Y2NiZnSi2 in Pmm2, pressure: 5 GPa / r²SCAN (remark: without LO-TO splitting) / highest phonon wavenumber at q = 0 (without LO–TO splitting) 395 cm-1
zinc-blende CdS in F-43m, +0.75% uniaxial strain along [111] / PBEsol / calculated band gap 0.95 eV [observed: unstrained CdS (sphalerite, F-43m): band gap 2.42 eV (298 K)]
YFe2GeSi in I4mm / HISS (remark: doubtful: it relaxed to a cell whose proportions differ from the given one's by over 8%) / DOS near EF (about ±0.2 eV) 0.231 states/eV per atom / spin polarization near the Fermi level -30.91 % / maximum site-projected spin moment 3.075 μB
TaV2Si6 in C222, same cell size and shape as TaNb2Si6 / OFR2 / DOS near EF (about ±0.2 eV) 0.493 states/eV per atom
NaYO2 in P63/mmc, -2% [11-20] uniaxial strain / DSH / calculated smallest direct gap 7.430 eV
Cd4MgZnSe5Te in Cm, -2% (001) biaxial strain / r2SCAN0+SOC / cell volume per atom 27.6 Å^3/atom
Ti2Pt2S3Se5 in Pm, +0.75% uniaxial strain along [001] / rVV10 / calculated band gap 0.00 eV
Na2CdCl2Br2 in I4/mmm / HSE06 / calculated smallest direct gap 3.957 eV / hole conductivity effective mass (directional harmonic mean) 1.534 m0